Mo(CO)2/Mo(111) adsorption system
functional: optB88-vdW//rev-vdW-DF2
remark: the same calculation in rev-vdW-DF2 missed its lab check
formation energy (reference phases: Mo(s), CH4(g), H2O(g), H2(g)): 1.73 eV

polar orthorhombic ZrO2 whose cation sites are 6.25% La and 6.25% Gd, with 3.12% of the O sites vacant to compensate, zero stress, one Zr28La2Gd2O62 special quasirandom structure (SQS)
functional: DFT-PBEsol
remark: not checked against measurements; the polar phase is strongly distorted; uncertain, as one strain is very soft
Hill average of the bulk modulus, K_H: 184 GPa
Hill shear modulus, G_H: 67 GPa

hydroxylated monoclinic ZrO2 (-111) surface with a bridging OH density of 4.5 nm⁻², reaction Ru(tmm)(CO)3 → Ru(tmm)(CO)2* + CO (Ru(tmm)(CO)3 = tricarbonyl(trimethylenemethane)ruthenium) at a full inhibitor layer of butylphosphonic acid (bound by BuPO3H2 + OH* → PC4H10O3* + H2O; 4.5 per nm²), 1.33 nm² supercell, gas pressure 10 Pa
functional: transition-state theory on r2SCAN+rVV10
remark: not checked against measurements; a surface atom is drawn up, over an unknown barrier; from a constrained structure, not a true saddle; the final products' energy is unknown; the reference layer relaxed to a lower form; with estimated vibrations
log10(r_net / s⁻¹) per site at 150 °C, competing reactions neglected: -94.9
log10(r_net / s⁻¹) per site at 250 °C, competing reactions neglected: -76.9
log10(r_net / s⁻¹) per site at 350 °C, competing reactions neglected: -64.7

HF-induced splitting of Si(OH)3-GeH3 (SiGe model cluster) at its Si–Ge bond under aqueous conditions, explicit solvation by 3 further H2O, 1 mol dm⁻³ etchant, by an associative mechanism
functional: ωB97M-V/C-PCM//B3LYP-D4
remark: this method missed its lab check; ωB97M-V's barriers for Ge and SiGe are far above those from measured etch rates
Gibbs free energy barrier at 25 °C (largest rise from the reactants or any preceding minimum): 63.1 kJ mol⁻¹
lg(k/s⁻¹) per bond from Eyring theory at 25 °C and c(etchant) = 1 mol/L: 1.7

Si–N bond-breaking reaction between HF and Si(NH2)2F-NH2 (silicon nitride in the cluster approximation) under aqueous conditions, explicit solvation by 3 further H2O, 1 mol dm⁻³ etchant, by an associative mechanism
functional: r2SCAN-D4/SMD//B3LYP-D4
remark: this method missed its lab check
Gibbs free energy of the reactant complex relative to the separated reactants at 25 °C: 6.2 kJ mol⁻¹
activation free energy from the separated reactants to the first transition state (Si–F bond formation) at 25 °C: 14.6 kJ mol⁻¹
ΔG of the first intermediate (adduct) vs. separated reactants at 25 °C: -51.3 kJ mol⁻¹
Gibbs free energy of the second intermediate (adduct) relative to the separated reactants at 25 °C: -52.1 kJ mol⁻¹
ΔG‡(TS2) with respect to the separated reactants for Si–N bond scission at 25 °C: -23.4 kJ mol⁻¹
product-complex free energy at 25 °C, referenced to the free reactants: -135.1 kJ mol⁻¹

structural model 2 of SiO2 on (001)-oriented Si, Si atom (bonded to 1 H at 1.48 Å, 1 O at 1.62 Å and 2 Si at 2.30 to 2.31 Å; bonded to the added H; 2.3 Å into the Si from the interface) at a regular Si-Si bond with added H (charge 0; spin moment 1 μB; 1.8 Å into the Si from the interface) in a stack
functional: PBEsol ΔSCF on HSE06 geometries
remark: atoms' shifts narrowly missed their lab check; one small model of the interface; the mean of any spin-split line; atoms move off their sites; the passivant doesn't stay bonded at the defect; the named bond stays whole, and another breaks; the frozen core made Si's shifts 12% too large in test molecules
Si 2p chemical shift relative to the same atom in the absence of the defect: -0.39 eV

H* on Si-terminated Mo3Si(110), H coverage 1.5 atoms/nm², lowest-energy site
functional: BEEF-vdW on rescaled rev-vdW-DF2 geometries
remark: the same calculation in rev-vdW-DF2 missed its lab check on pure metals
chemisorption energy of hydrogen (reference: 0.5 H2 gas, exothermic negative): 0.06 eV

wurtzite AlN with La on 16.7% of the cation sites, (0001) film at +3% biaxial strain, one quasi-random Al40La8N48 cell
functional: DFT-PBEsol
remark: the same calculation in r2SCAN+rVV10 missed its lab check
ε_∞ perpendicular to c: 5.68
extraordinary component of the high-frequency dielectric tensor, E ∥ c: 5.78

gas-phase reaction SiF3(OPh) → SiF3 + OPh
functional: CCSD(T)//PBE0-D3(BJ)
remark: not checked against measurements
bond dissociation enthalpy, ΔH_298: 449.8 kJ mol⁻¹

diamond (C), He_i, in the lowest-lying minimum on its diffusion path
functional: DFT-PBEsol
remark: the same calculation in r2SCAN missed its lab check
V_rel (q = 0): 4.1 Å^3

LiAl3 [Pm-3m], Li_i
functional: RPBE + transition-state theory with r2SCAN vibrations
remark: the same calculation in r2SCAN missed its lab check on diffusion in compounds
log10 D_d (D_d in cm²/s, diffusivity of the defect itself, T = 300 °C): -3.7

surface reaction cyclo[C(CH2CH3)(SiI3)CHCHCHCH]* → cyclo[C(CH2CH3)(SiI2)CHCHCHCH]* + I* over the Si-terminated (111) plane of NiSi2
functional: RPBE//rev-vdW-DF2
remark: not checked against measurements
reaction energy for separately adsorbed reactants and products: -0.84 eV

NH3* + Cl* → NH2* + HCl* on CoSi2(110) (Co/Si termination)
functional: harmonic transition-state theory on r2SCAN+rVV10//rev-vdW-DF2
remark: the same calculation in rev-vdW-DF2 missed its lab check on barriers
base-10 logarithm of the per-site forward rate constant in s⁻¹ at 200 °C and unit coverages: -0.4
base-10 logarithm of the per-site forward rate constant in s⁻¹ at 300 °C and unit coverages: 1.8
base-10 logarithm of the per-site forward rate constant in s⁻¹ at 400 °C and unit coverages: 3.4
log10 of the site-normalized backward rate constant in s⁻¹ at unit coverages, 300 °C: 8.0

TiAl3 [I4/mmm], chemical (antisite) disorder, D0₂₂ long-range order S = 0.89, where S = 1 is the ordered compound and S = 0 the random solid solution
functional: DFT-PBEsol
density: 3.41 g/cc
volume change relative to the perfect crystal with the same number of lattice sites (uncertainty at least 0.5 percentage points): 0.7 %

monoclinic HfO2, Hf-site Tc, net spin moment: 3 μB for charge 0, 2 μB for charge -1
functional: HISS
offset ΔQ of the potential energy curve minima for charge states 0 and -1: 1.44 amu^½ Å
maximum displacement of any atom between the q = 0 and q = -1 geometries: 0.12 Å

amorphous SiO2 with 4.1 OH/nm², reaction O-H* + MoCl5 → O-MoCl4* + HCl at a full inhibitor layer of acetic acid (bound by AcOH + OH* → C2H3O2* + H2O; 3.4 per nm²), less one molecule per cell,, 1.45 nm² supercell, gas pressure 10 Pa
functional: transition-state theory on rev-vdW-DF2//r2SCAN+rVV10
remark: not checked against measurements; one patch of a glass that a learned potential made; the slab has a lower form; with estimated vibrations
log10(r_net / s⁻¹) per site at 250 °C, competing reactions neglected: -3.1
log10(r_net / s⁻¹) per site at 400 °C, competing reactions neglected: -2.6
log10(r_net / s⁻¹) per site at 550 °C, competing reactions neglected: -2.2

(10-10) surface of AlN with one NH2 group bonded to each outermost aluminum and one hydrogen atom to each outermost nitrogen, band of the antisymmetric N-H stretch of NH2 bonded to Al (one mode per cell) at the reacting site after the step N-H* + Hf(NEtMe)4 → N-Hf(NEtMe)3* + HNEtMe, 0.9 nm² supercell
functional: r2SCAN+rVV10
remark: noisy force constants; the product may have lower forms
harmonic vibrational wavenumber ν̃: 3578 1/cm
Morse-corrected vibrational frequency: 3419 1/cm
harmonic frequency ω of the deuterated analog (D for H): 2632 1/cm

interstitial H near the Si4O5N2/Si(001) interface, depth 1.3 Å in Si (interface 1), bonded to 1 Si in charge state +1 and to 1 Si in charge state -1
functional: HISS
remark: one site in one model; shallow levels aren't counted; includes a wider rearrangement of the stack; its depth differs with its charge
stable defect charge at E_F − E_V = 0, with E_V that of Si: 1 e
stable charge state at the Si CBM: -1 e

gaseous SnF3Cl, name: chlorotrifluorotin
functional: binary-encounter-Bethe (BEB) theory on Hartree-Fock orbitals with an ωB97M-V threshold
remark: not checked against measurements
total electron impact ionisation cross-section at 200 eV: 7.08 Å²
total electron impact ionisation cross-section at 500 eV: 4.49 Å²
total electron impact ionisation cross-section at 1000 eV: 2.81 Å²

InGaZnO4 in a low-density amorphous state at 5.24 g/cm³, metal with the most spin at an O vacancy holding one H (charge 0; with one electron trapped on metals)
functional: DFT-r2SCAN
remark: not checked against measurements; a learned potential made the glass; this method's Ga and In couplings were 30 to 70% too small in two measured radicals; the isotropic part lacks core polarization; such forms are almost never the stable ones; most sites may ionize in a larger cell; some sites aren't minima in HSE06
isotropic ⁶⁹Ga hyperfine coupling (mean over 5 sites where that is Ga): 1835 MHz
isotropic ⁶⁹Ga hyperfine coupling (lowest of 5 sites where that is Ga): 832 MHz
isotropic ⁶⁹Ga hyperfine coupling (highest of 5 sites where that is Ga): 3969 MHz
scatter (1σ) of the isotropic ⁶⁹Ga hyperfine coupling (over 5 sites where that is Ga): 1256 MHz

W(110)/amorphous Al2O3/W(110) with an excess of 6.2 O atoms nm⁻², Al atom (bonded to 4 O at 1.75 to 1.78 Å; 3.0 Å into the amorphous Al2O3 from the electrode's outer plane) in a stack
functional: PBEsol ΔSCF on r2SCAN geometries
remark: atoms' shifts narrowly missed their lab check; one small model of the interface; the stack has a lower, rebuilt form; the shift's zero is unsure by a few tenths of an eV; the frozen core made Al's shifts 12% off in test molecules
Al 2p binding energy shift relative to the average in amorphous Al2O3 at 3 to 5.5 Å from the metal: 0.01 eV
Al 2p core-level shift in the initial-state approximation with respect to the mean line in the amorphous Al2O3 between 3 and 5.5 Å from the metal: -0.02 eV
total minus initial-state Al 2p core-level shift (both relative to the mean line in amorphous Al2O3 at 3 to 5.5 Å from the metal): 0.03 eV

the reaction PhEt* + O* → cyclo[C(CHCH3)CHCHCHCHCH]* + OH* on Ru(0001), PhEt: ethylbenzene
functional: harmonic transition-state theory on RPBE//rev-vdW-DF2
remark: a lower path, on which other bonds change too, may exist
base-10 logarithm of the per-site forward rate constant in s⁻¹ at 200 °C and unit coverages: -1.4
base-10 logarithm of the per-site forward rate constant in s⁻¹ at 300 °C and unit coverages: 1.1
base-10 logarithm of the per-site forward rate constant in s⁻¹ at 400 °C and unit coverages: 2.8
log10 of the site-normalized backward rate constant in s⁻¹ at unit coverages, 300 °C: 4.5

TiO2:Ga,Ta (α-PbO2 type, 1 Ga_Ti + 1 Ta_Ti per 16 f.u.), relaxed to zero stress, lowest-energy configuration sampled, SG C2
functional: HSE06 on r2SCAN+rVV10 geometries
remark: not checked against measurements; the α-PbO2-type cell's phonons weren't tested
calculated VBM–CBM gap: 4.20 eV

bare Ir(111) surface, surface Ir atom (bonded to 9 Ir, and to C of the adsorbate; 0.1 Å above the adsorbate-free surface's top heavy atom; one of 2 alike) beside intact adsorbed CpH, at a coverage of 0.98/nm²
functional: r2SCAN on r2SCAN+rVV10 geometries
ground-state QTAIM charge of Ir: 0.06 e
final-state Bader charge of Ir, including the core-hole charge: -0.12 e

TiN [Fm-3m], freestanding 0.37-nm-thick (111)-oriented thin film, 3-layer slab, Ti-terminated on both sides
functional: RPBE on rescaled r2SCAN geometries
remark: not checked against measurements
formation energy per atom relative to the bulk compound at 0 K (chemical potential of excess atoms taken from titanium metal): 0.532 eV atom⁻¹
0 K surface excess energy per nominal area with a metallic Ti reservoir for off-stoichiometric atoms: 1.62 J/m2

amorphous Ga-Zn-O with Ga:Zn = 1:5, Zn atom (neighbours O at 1.91, 1.96, 2.01 and 2.17 Å; nearest metal Zn at 2.94 Å; 3.06 Å from the defect) at interstitial H (charge 0; as H on metal; nearest metals Zn at 1.7 Å, Zn at 1.8 Å, Zn at 3.1 Å, Zn at 3.3 Å and Ga at 3.3 Å)
functional: LAK on r2SCAN geometries
remark: a learned potential made the glass; the structure isn't a minimum in HSE06; the isotropic part lacks core polarization; this form is never the stable one in HSE06
zinc-67 isotropic hyperfine constant: -5.7 MHz
smallest-magnitude ⁶⁷Zn A-tensor principal component: -4.6 MHz
principal ⁶⁷Zn HFCC (middle in magnitude): -6.0 MHz
principal value of A(⁶⁷Zn) with the largest magnitude: -6.6 MHz

β-Si3N4, (v_N + C_N) complex, charge -1, spin 1/2, on the N site with 3 Si at a mean 1.73 Å and the N site with 3 Si at a mean 1.74 Å, about Cs symmetry, nucleus: N with 3 Si at 1.72 to 1.78 Å, 4.55 Å from the atom with the most spin
functional: r2SCAN on HSE06 geometries
remark: in a test radical the isotropic part was over 25% off the all-electron value
isotropic ¹⁴N hfcc: 19.7 MHz
¹⁴N anisotropic hyperfine constant b (A∥ = a + 2b): 2.72 MHz

interstitial H atom near the interface of Al0.5Ga0.5N strained in-plane to GaN(0001), 2.4 Å into the Al0.5Ga0.5N from interface 1, the Ga face, (0001), of GaN against Al0.5Ga0.5N, bonded to 1 N at charge +1, bonded to 2 Al + 1 Ga at charge -1
functional: DFT-HSE06
remark: one site in one model; its depth differs with its charge; this method missed its lab check
(+1/-1) charge transition level above the VBM of GaN: 2.78 eV
distance below the GaN CBM of the Fermi level at which charge states +1 and -1 have equal formation energy: 0.43 eV
(+1/-1) charge transition level above the VBM of Al0.5Ga0.5N: 3.09 eV
distance below the Al0.5Ga0.5N CBM of the Fermi level at which charge states +1 and -1 have equal formation energy: 1.06 eV

the reaction CHCHCHCHCHO* + O* → CHCHCCHCHO* + OH* on Cu(111)
functional: rev-vdW-DF2
remark: not checked against measurements
reaction energy for separately adsorbed reactants and products: -0.13 eV

TiSi2 [Cmcm], freestanding 0.9-nm-thick (010)-oriented thin film, 6 atomic planes, Si termination top and bottom, bulk-truncated d_12(Si–Ti) = 1.99 Å, 300 K, I ∥ [001]
functional: DFT-r2SCAN
remark: not checked against measurements
ballistic Landauer conductance per unit width at μ − E_F = -0.2 eV: 11.1 G₀/nm
ballistic Landauer conductance per unit width at μ − E_F = -0.1 eV: 10.9 G₀/nm
ballistic Landauer conductance per unit width at μ − E_F = +0.1 eV: 8.06 G₀/nm
ballistic Landauer conductance per unit width at μ − E_F = +0.2 eV: 7.23 G₀/nm

6-layer stack of BN in Ab Bc Ab Bc Ab Bc stacking, stacking order: bottom → top, anions: uppercase
functional: HSE06 on r2SCAN+rVV10 geometries
remark: not checked against measurements
calculated VBM–CBM gap: 5.65 eV

amorphous In-Zn-O with In:Zn = 1:3, O atom (bonded to 2 In and 2 Zn; 3.90 Å from the defect) (the higher in shift of 2 such) at an O vacancy holding one H (charge -1; as H on metal; the missing O was bonded to 1 In and 3 Zn; nearest metals In at 1.4 Å, Zn at 1.8 Å, Zn at 2.1 Å, Zn at 2.7 Å and Zn at 3.3 Å)
functional: DFT-r2SCAN
remark: not checked against measurements; a learned potential made the glass; it may ionize in a larger cell; metals trap two of the electrons, and in HSE06 such forms are almost never as stable as charge +1; without the cell's charged background, about 0.2 eV higher per unit of positive charge; with the core hole its sign may differ
ΔE_B(O 1s, initial state) with respect to the pristine-film O average: 0.16 eV
initial-state O 1s core-level shift (CLS) from the same atom's binding energy in the pristine structure: 0.00 eV